Task: estimate the r²SCAN+rVV10 result for (0001)-oriented wurtzite Al<sub>0.75</sub>Y<sub>0.25</sub>N between short-circuited tantalum-terminated TaC(111) electrodes (ordered-alloy slab of 8 cation planes, minority cations forming zigzag chains, NaCl-structure TaC strained to fit the slab, abrupt single-domain approximation, interface where the polarization points out of the slab) (remark: not checked against measurements; the electrode is strained by up to 6.2%).
Answer: out-of-plane separation Δz between the film's outermost cations and the electrode's terminating plane 2.42 Å, out-of-plane buckling of the electrode's atomic layer adjacent to the film 0.16 Å, Bader charge summed over the near half of the electrode, per interface area 0.70 e/nm², average Bader charge per N atom in the film's outermost N layer -2.28 e and maximum height of the film's N atoms above its outermost cation plane -0.01 Å

Task: estimate the r²SCAN+rVV10 result for a shorted capacitor of wurtzite Ga0.67Sc0.33N (0001) between N-ended ZrN(111) electrodes (8 cation planes thick, ordered alloy with zigzag chains of the rarer cation, rock-salt ZrN strained to fit the film, abrupt single-domain model, at the interface that the polarization points toward) (remark: not checked against measurements; an electrode reconstructed).
Answer: out-of-plane separation Δz between the film's outermost cations and the electrode's terminating plane 2.02 Å, out-of-plane buckling of the electrode's atomic layer adjacent to the film 0.01 Å, Bader charge summed over the near half of the electrode, per interface area -3.81 e/nm², average Bader charge per N atom in the film's outermost N layer -1.69 e and maximum height of the film's N atoms above its outermost cation plane -0.53 Å

Q: What does r²SCAN+rVV10 give for (001)-oriented polar orthorhombic ZrO<sub>2</sub> (space group Pca2_1) between short-circuited titanium-terminated TiC(111) electrodes (8 cation planes thick, rock-salt TiC strained to fit the film, abrupt single-domain model, polarization counted from cubic fluorite, at the interface that the polarization points away from) (remark: not checked against measurements; the film became distorted at an interface)?
A: The out-of-plane separation Δz between the film's outermost cations and the electrode's terminating plane is 2.95 Å, the out-of-plane buckling of the electrode's atomic layer adjacent to the film is 0.07 Å, the Bader charge summed over the near half of the electrode, per interface area is 5.97 e/nm², the average Bader charge per O atom in the film's outermost O layer is -1.39 e and the maximum height of the film's O atoms above its outermost cation plane is 1.76 Å.

Q: What does r²SCAN+rVV10 give for a shorted capacitor of wurtzite Al0.67Sc0.33N (0001) on Pt(111) and under Nb-ended NbN(111) (8 cation planes thick, ordered alloy with zigzag chains of the rarer cation, fcc Pt and rock-salt NbN strained to fit the film, abrupt single-domain model, polarized away from the top interface, at the interface that the polarization points toward) (remark: not checked against measurements; the top electrode is strained by up to 5.0%)?
A: The out-of-plane separation Δz between the film's outermost cations and the electrode's terminating plane is 2.41 Å, the out-of-plane buckling of the electrode's atomic layer adjacent to the film is 0.08 Å, the Bader charge summed over the near half of the electrode, per interface area is -5.34 e/nm², the average Bader charge per N atom in the film's outermost N layer is -2.18 e and the maximum height of the film's N atoms above its outermost cation plane is -0.49 Å.